Computed values

Al6P4SbAs [Cm] | DFT-PBE (remark: doubtful: it includes the strain energy of another functional's geometry) | mixing enthalpy with respect to Imm2 Al<sub>3</sub>P<sub>2</sub>As and Imm2 Al<sub>3</sub>P<sub>2</sub>Sb: 5.196 meV/atom